Relaxed structures from a DFT study of PH3 adsorbed on Al/Cu-terminated θ-CuAl2(101)

They can include metastable forms and reference structures, such as a clean host or a free molecule. Learned potentials proposed many of the starting structures, and made any amorphous part.

A slab (Al48Cu24H3P), relaxed in rev-vdW-DF2 with the first 30 atoms held:
76
Lattice="12.0884 0 0 -3.0221 11.6434 0 0 0 22.5" pbc="T T F"
Al 3.979 2.763 6
Al 10.023 2.763 6
Al 0.957 6.644 6
Al 7.001 6.644 6
Al -2.065 10.525 6
Al 3.979 10.525 6
Cu 0 1.254 6.348
Cu 6.044 1.254 6.348
Cu 3.022 5.135 6.348
Cu 9.066 5.135 6.348
Cu 0 9.016 6.348
Cu 6.044 9.016 6.348
Al 0.957 3.626 6.696
Al 7.001 3.626 6.696
Al 3.979 7.507 6.696
Al 10.023 7.507 6.696
Al 0.957 11.388 6.696
Al 7.001 11.388 6.696
Al 2.065 1.235 7.896
Al 8.11 1.235 7.896
Al -0.957 5.116 7.896
Al 5.088 5.116 7.896
Al 2.065 8.997 7.896
Al 8.11 8.997 7.896
Cu 3.022 3.607 8.244
Cu 9.066 3.607 8.244
Cu 0 7.488 8.244
Cu 6.044 7.488 8.244
Cu 3.022 11.369 8.244
Cu 9.066 11.369 8.244
Al 5.07 2.086 8.595
Al 11.116 2.097 8.583
Al 2.049 5.959 8.593
Al 8.105 5.971 8.593
Al -0.985 9.836 8.599
Al 5.058 9.833 8.588
Al 6.976 11.36 9.683
Al 0.967 3.571 9.755
Al 7.011 3.57 9.755
Al 3.985 7.447 9.76
Al 10.027 7.447 9.805
Al 0.969 11.33 9.757
Cu 3.007 2.044 10.145
Cu 9.05 2.054 10.149
Cu -0.01 5.923 10.143
Cu 6.027 5.929 10.139
Cu 3.008 9.806 10.149
Cu 9.049 9.784 10.171
Al 0.96 0.5 10.499
Al 6.992 0.507 10.504
Al 3.984 4.382 10.505
Al 10.07 4.36 10.483
Al 0.974 8.248 10.51
Al 7.009 8.274 10.509
Al 8.096 5.851 11.561
Al -0.971 9.77 11.626
Al 5.066 9.78 11.65
Al 5.037 2.008 11.656
Al 11.079 1.985 11.662
Al 2.02 5.88 11.653
Cu 3.049 0.428 12.032
Cu 9.028 0.466 12.036
Cu 0.034 4.287 12.04
Cu 6.066 4.326 12.032
Cu 3.052 8.198 12.037
Cu 9.052 8.226 12.177
Al 7.813 10.554 12.194
Al 1.675 2.513 12.345
Al -1.328 6.371 12.324
Al 4.683 6.404 12.34
Al 1.685 10.299 12.345
Al 7.693 2.543 12.354
P 8.321 8.241 14.325
H 6.936 8.41 14.622
H 8.531 7.039 15.068
H 8.838 9.153 15.289

A slab (Al48Cu24H3P), relaxed in rev-vdW-DF2 with the first 30 atoms held:
76
Lattice="12.0884 0 0 -3.0221 11.6434 0 0 0 22.5" pbc="T T F"
Al 3.979 2.763 6
Al 10.023 2.763 6
Al 0.957 6.644 6
Al 7.001 6.644 6
Al -2.065 10.525 6
Al 3.979 10.525 6
Cu 0 1.254 6.348
Cu 6.044 1.254 6.348
Cu 3.022 5.135 6.348
Cu 9.066 5.135 6.348
Cu 0 9.016 6.348
Cu 6.044 9.016 6.348
Al 0.957 3.626 6.696
Al 7.001 3.626 6.696
Al 3.979 7.507 6.696
Al 10.023 7.507 6.696
Al 0.957 11.388 6.696
Al 7.001 11.388 6.696
Al 2.065 1.235 7.896
Al 8.11 1.235 7.896
Al -0.957 5.116 7.896
Al 5.088 5.116 7.896
Al 2.065 8.997 7.896
Al 8.11 8.997 7.896
Cu 3.022 3.607 8.244
Cu 9.066 3.607 8.244
Cu 0 7.488 8.244
Cu 6.044 7.488 8.244
Cu 3.022 11.369 8.244
Cu 9.066 11.369 8.244
Al 5.062 2.069 8.594
Al 11.117 2.087 8.591
Al 2.05 5.965 8.591
Al 8.098 5.965 8.595
Al -0.971 9.85 8.59
Al 5.065 9.841 8.587
Al 6.989 3.578 9.726
Al 7.007 11.328 9.739
Al 0.973 3.57 9.76
Al 3.99 7.446 9.76
Al 10.037 7.453 9.756
Al 0.971 11.329 9.762
Cu -0.01 5.922 10.147
Cu 6.027 5.928 10.138
Cu 3.009 9.803 10.146
Cu 3.018 2.047 10.156
Cu 9.054 2.058 10.158
Cu 9.054 9.805 10.152
Al 0.997 0.479 10.501
Al 7.001 0.511 10.524
Al 3.998 4.371 10.51
Al 10.034 4.388 10.502
Al 0.97 8.253 10.511
Al 6.999 8.264 10.507
Al 11.12 1.98 11.604
Al 8.053 5.889 11.645
Al 5.04 9.767 11.646
Al 5.092 2.016 11.673
Al 2.026 5.87 11.652
Al -0.989 9.758 11.653
Cu 3.067 0.435 12.042
Cu 9.082 0.433 12.005
Cu 0.013 4.304 12.043
Cu 6.075 4.313 12.03
Cu 3.05 8.183 12.036
Cu 9.083 8.191 12.034
Al 1.682 2.534 12.342
Al 7.892 2.711 12.32
Al -1.337 6.423 12.332
Al 1.681 10.285 12.344
Al 7.705 10.299 12.329
Al 4.694 6.394 12.35
P 9.211 3.404 14.509
H 10.467 2.926 14.982
H 9.287 4.742 14.996
H 8.409 2.876 15.565

A slab (Al48Cu24H3P), relaxed in rev-vdW-DF2 with the first 30 atoms held:
76
Lattice="12.0884 0 0 -3.0221 11.6434 0 0 0 22.5" pbc="T T F"
Al 3.979 2.763 6
Al 10.023 2.763 6
Al 0.957 6.644 6
Al 7.001 6.644 6
Al -2.065 10.525 6
Al 3.979 10.525 6
Cu 0 1.254 6.348
Cu 6.044 1.254 6.348
Cu 3.022 5.135 6.348
Cu 9.066 5.135 6.348
Cu 0 9.016 6.348
Cu 6.044 9.016 6.348
Al 0.957 3.626 6.696
Al 7.001 3.626 6.696
Al 3.979 7.507 6.696
Al 10.023 7.507 6.696
Al 0.957 11.388 6.696
Al 7.001 11.388 6.696
Al 2.065 1.235 7.896
Al 8.11 1.235 7.896
Al -0.957 5.116 7.896
Al 5.088 5.116 7.896
Al 2.065 8.997 7.896
Al 8.11 8.997 7.896
Cu 3.022 3.607 8.244
Cu 9.066 3.607 8.244
Cu 0 7.488 8.244
Cu 6.044 7.488 8.244
Cu 3.022 11.369 8.244
Cu 9.066 11.369 8.244
Al 5.071 2.078 8.593
Al 11.127 2.09 8.593
Al 2.037 5.955 8.599
Al 8.08 5.951 8.588
Al 5.07 9.848 8.595
Al -0.973 9.859 8.583
Al 9.997 7.479 9.683
Al 0.961 3.566 9.805
Al 7.007 3.565 9.76
Al 3.991 7.449 9.757
Al 0.967 11.334 9.755
Al 7.011 11.332 9.755
Cu 3.012 2.042 10.144
Cu 9.049 2.048 10.139
Cu 6.03 5.925 10.149
Cu 3.007 9.807 10.145
Cu 9.05 9.816 10.149
Cu -0.017 5.903 10.171
Al 1.004 0.479 10.483
Al 7.006 0.501 10.505
Al 3.996 4.367 10.51
Al 10.032 4.393 10.508
Al 0.96 8.262 10.499
Al 6.992 8.269 10.504
Al 11.118 1.97 11.561
Al 2.051 5.889 11.627
Al 8.089 5.899 11.65
Al 5.042 1.999 11.653
Al -1.009 9.748 11.662
Al 5.037 9.77 11.656
Cu 3.056 0.406 12.04
Cu 9.088 0.445 12.031
Cu 6.074 4.317 12.037
Cu 3.048 8.191 12.032
Cu 9.028 8.229 12.036
Cu -0.015 4.345 12.177
Al -1.252 6.675 12.194
Al 1.694 2.49 12.324
Al 7.704 2.523 12.34
Al 4.707 6.418 12.345
Al 1.675 10.275 12.345
Al 7.693 10.305 12.354
P -0.752 4.36 14.323
H 9.951 4.525 14.614
H -0.541 3.159 15.067
H -0.241 5.274 15.289

A slab (Al48Cu24H3P), relaxed in rev-vdW-DF2 with the first 30 atoms held:
76
Lattice="12.0884 0 0 -3.0221 11.6434 0 0 0 22.5" pbc="T T F"
Al 3.979 2.763 6
Al 10.023 2.763 6
Al 0.957 6.644 6
Al 7.001 6.644 6
Al -2.065 10.525 6
Al 3.979 10.525 6
Cu 0 1.254 6.348
Cu 6.044 1.254 6.348
Cu 3.022 5.135 6.348
Cu 9.066 5.135 6.348
Cu 0 9.016 6.348
Cu 6.044 9.016 6.348
Al 0.957 3.626 6.696
Al 7.001 3.626 6.696
Al 3.979 7.507 6.696
Al 10.023 7.507 6.696
Al 0.957 11.388 6.696
Al 7.001 11.388 6.696
Al 2.065 1.235 7.896
Al 8.11 1.235 7.896
Al -0.957 5.116 7.896
Al 5.088 5.116 7.896
Al 2.065 8.997 7.896
Al 8.11 8.997 7.896
Cu 3.022 3.607 8.244
Cu 9.066 3.607 8.244
Cu 0 7.488 8.244
Cu 6.044 7.488 8.244
Cu 3.022 11.369 8.244
Cu 9.066 11.369 8.244
Al 5.072 2.097 8.583
Al 11.114 2.086 8.595
Al 2.061 5.971 8.593
Al 8.093 5.959 8.593
Al -0.987 9.832 8.588
Al 5.059 9.836 8.599
Al 0.931 11.36 9.682
Al 0.967 3.57 9.755
Al 7.011 3.572 9.755
Al 3.983 7.448 9.805
Al 10.029 7.447 9.76
Al 7.013 11.33 9.757
Cu 9.051 2.044 10.145
Cu 3.005 2.054 10.149
Cu -0.017 5.929 10.139
Cu 6.034 5.924 10.144
Cu 9.052 9.806 10.149
Cu 3.005 9.784 10.171
Al 0.948 0.507 10.504
Al 7.004 0.5 10.499
Al 4.026 4.36 10.483
Al 10.027 4.382 10.505
Al 7.018 8.248 10.511
Al 0.965 8.274 10.508
Al 2.052 5.851 11.561
Al -0.977 9.78 11.65
Al 5.073 9.77 11.627
Al 5.035 1.986 11.662
Al 11.081 2.007 11.656
Al 8.064 5.88 11.653
Cu 9.092 0.428 12.032
Cu 2.983 0.467 12.036
Cu 0.022 4.326 12.031
Cu 6.078 4.287 12.04
Cu 9.096 8.198 12.037
Cu 3.006 8.226 12.177
Al 1.771 10.557 12.193
Al 7.719 2.513 12.345
Al -1.363 6.404 12.34
Al 4.716 6.372 12.324
Al 7.729 10.299 12.345
Al 1.649 2.543 12.353
P 2.262 8.242 14.322
H 0.874 8.405 14.604
H 2.469 7.041 15.066
H 2.766 9.156 15.291

A slab (Al48Cu24H3P), relaxed in rev-vdW-DF2 with the first 30 atoms held:
76
Lattice="12.0884 0 0 -3.0221 11.6434 0 0 0 22.5" pbc="T T F"
Al 3.979 2.763 6
Al 10.023 2.763 6
Al 0.957 6.644 6
Al 7.001 6.644 6
Al -2.065 10.525 6
Al 3.979 10.525 6
Cu 0 1.254 6.348
Cu 6.044 1.254 6.348
Cu 3.022 5.135 6.348
Cu 9.066 5.135 6.348
Cu 0 9.016 6.348
Cu 6.044 9.016 6.348
Al 0.957 3.626 6.696
Al 7.001 3.626 6.696
Al 3.979 7.507 6.696
Al 10.023 7.507 6.696
Al 0.957 11.388 6.696
Al 7.001 11.388 6.696
Al 2.065 1.235 7.896
Al 8.11 1.235 7.896
Al -0.957 5.116 7.896
Al 5.088 5.116 7.896
Al 2.065 8.997 7.896
Al 8.11 8.997 7.896
Cu 3.022 3.607 8.244
Cu 9.066 3.607 8.244
Cu 0 7.488 8.244
Cu 6.044 7.488 8.244
Cu 3.022 11.369 8.244
Cu 9.066 11.369 8.244
Al 5.07 2.082 8.588
Al 11.127 2.092 8.594
Al 2.046 5.963 8.589
Al 8.084 5.953 8.58
Al -0.981 9.845 8.592
Al 5.071 9.832 8.608
Al 10.036 7.433 9.722
Al 6.992 11.37 9.706
Al 0.977 3.569 9.766
Al 7.01 3.566 9.756
Al 3.987 7.441 9.761
Al 0.968 11.329 9.757
Cu 3.01 2.039 10.145
Cu 9.048 2.055 10.133
Cu 6.027 5.918 10.148
Cu -0.012 5.917 10.15
Cu 3.011 9.805 10.151
Cu 9.037 9.82 10.168
Al 0.962 0.504 10.505
Al 7.002 0.505 10.494
Al 3.985 4.37 10.508
Al 10.032 4.371 10.507
Al 0.99 8.236 10.501
Al 6.995 8.243 10.514
Al 8.063 5.858 11.642
Al -0.97 9.741 11.587
Al 5.037 1.993 11.655
Al 11.065 1.987 11.667
Al 2.022 5.873 11.655
Al 5.041 9.776 11.678
Cu 3.04 0.417 12.037
Cu 9.056 0.446 12.006
Cu 0.019 4.295 12.037
Cu 6.06 4.3 12.037
Cu 3.053 8.189 12.041
Cu 9.1 8.159 11.967
Al 7.7 10.35 12.248
Al 1.663 2.507 12.344
Al 7.707 2.52 12.346
Al -1.36 6.386 12.334
Al 4.682 6.391 12.342
Al 1.67 10.281 12.342
H -2.046 11.307 14.433
P 8.786 10.646 14.548
H 9.174 9.547 15.365
H 8.174 11.469 15.538
